First-principles data

Q: What does DFT (r2SCAN) give for Zr2WB4N (space group R-3m)?
A: The E_f is -0.9 eV per atom.

Task: estimate the r2SCAN+rVV10 result for LaZnSiSb (space group P-4m2).
Answer: volume per atom 24 Å3/atom

Task: estimate the DFT (r2SCAN) result for Ag3GaSiO5 (space group P2_1/c).
Answer: mass density 6.07 g cm⁻³, decomposition energy ΔEd (compound minus competing phases) 51 meV atom⁻¹ and cohesive energy per atom 4.50 eV per atom

Q: What does DFT (r2SCAN) give for W5Si2 (space group P4/nmm)?
A: The mass density is 15.60 g cm⁻³, the decomposition energy ΔEd (compound minus competing phases) is 5 meV atom⁻¹ and the DOS at the Fermi level is 0.31 per eV per atom.

Task: estimate the DFT (r2SCAN) result for YCrMoN4 (space group P-1).
Answer: volume per atom 14 Å3/atom

Q: What does r2SCAN+U+rVV10 give for Mn2WO7 (space group P2_1/c)?
A: The volume per atom is 10 Å3/atom.

Q: What does DFT (r2SCAN) give for Hf3Fe2Rh3Sn3 (space group Imm2)?
A: The calculated band gap is 0.0 eV.

Q: What does DFT (r2SCAN) give for GaSnO2(01-15) (space group R-3m)?
A: The work function φ is 4.2 eV.

Q: What does DFT (r2SCAN) give for the (010) surface of Au3Ga4Al2 (space group Immm)?
A: The surface formation energy is 0.9 J/m2.

Q: What does hybrid DFT (HSE06) give for defect chalcopyrite zinc gallium selenide?
A: The volume per atom is 24 Å3/atom.

Q: What does G0W0 from r2SCAN give for ordered Hg0.5Zn0.5O (space group R-3m)?
A: The lowest direct Eg^QP (G0W0 from r2SCAN) is 2.35 eV and the energy of the minimum direct gap above Eg in r²SCAN-based G₀W₀ is 0.08 eV.

Q: What does r2SCAN+rVV10 give for FeSc2Te4 (space group P2/m)?
A: The net magnetization is 0.0 Bohr magnetons per atom.